First-principles data

According to GGA-PBEsol, amorphous Ru48Al12C40 (melt-quenched) (remark: some light atoms bonded to each other; a learned potential made the glass) has a minimum Al–Al nearest-neighbour separation of 2.58 angstrom, a separation of the closest Al–C pair of 2.02 angstrom, a separation of the closest Al–Ru pair of 2.38 angstrom, a minimum C–C nearest-neighbour separation of 1.39 angstrom, a separation of the closest C–Ru pair of 1.88 angstrom and a minimum Ru–Ru nearest-neighbour separation of 2.45 angstrom.